Computed values

Crystal	Space group	Functional	Free f ion's effective moment at 300 K [μB]
orthorhombic EuOS	Cmce, orthorhombic	the free ion's multiplets	3.1
rocksalt thulium mononitride	-	the free ion's multiplets	7.6
cubic UB₃C₃	Pm3̄n, cubic	the free ion's multiplets	3.8
LiEuO2	Pnma	the free ion's multiplets	3.1
trigonal EuLaO₂S	P3m1, trigonal	the free ion's multiplets	3.1
rhombohedral EuRbAs₂O₇	R3m, rhombohedral	the free ion's multiplets	3.1
SmAu2Ge2	P4/nmm	the free ion's multiplets	1.6
trigonal EuB₂O₃F₂	P31m, trigonal	the free ion's multiplets	7.9